When a neutral Y antisite on the Cu site in Mg11YCu (space group C2/m) (52-atom supercell, referenced to the pure elements) is calculated with r²SCAN (remark: doubtful), the formation enthalpy is 1.00 eV.
We ran r²SCAN on a neutral O vacancy in Mg2FeO4 (space group I41/amd) (28-atom cell, from the pure elements) and found that its formation enthalpy is 1.38 eV.
We ran r2SCAN+D3(BJ)-ATM on a neutral missing W atom (next to 2 Ta and 6 W) in TaW8 (space group I4/mmm) (27-site supercell, μ_Ta at the Ta-rich limit) (remark: doubtful) and found that its formation enthalpy is 4.06 eV.
We ran LDA on a neutral As-on-Al antisite (site 2 of 2) in In2Al3P2As3 (space group C2) (30-atom cell, from the pure elements) (remark: doubtful: it includes the strain energy of another functional's geometry) and found that its formation enthalpy is 2.42 eV.
We ran LDA on a neutral missing P atom in ordered MoAs0.5P0.5 (space group P-6m2) (36-atom supercell, referenced to the pure elements) (remark: doubtful: it includes the strain energy of another functional's geometry) and found that its formation enthalpy is 4.13 eV.
When a neutral missing Pd atom (site 4 of 4) in Zr2Pd9Cu (space group P4/mmm) (24-atom supercell, referenced to the pure elements) is calculated with PET-OMAD-S (machine-learned potential), the formation enthalpy is 1.80 eV.
We ran HSE06 on a neutral Sn-on-Pt antisite (12-fold site) in Pt5AlSn (space group P4/mmm) (28-atom cell, from the pure elements) (remark: doubtful: it includes the strain energy of another functional's geometry) and found that its formation enthalpy is -0.04 eV.
We ran MS1 on a neutral Ga vacancy (4-fold site) in Sr2Au4InGa3 (space group P-4m2) (30-atom cell, from the pure elements) (remark: doubtful: it includes the strain energy of another functional's geometry) and found that its formation enthalpy is 1.11 eV.